DFT results

We ran r2SCAN-D4//ωB97X-D3(BJ) on the gas-phase dissociative ionization e⁻ + Zr(MeCp)2(OMe) → Zr(MeCp)2 + OCH3⁺ (rearranged) + 2 e⁻ (remark: not checked against measurements) and found that its thermodynamic threshold (T = 0 K) is 12.07 eV.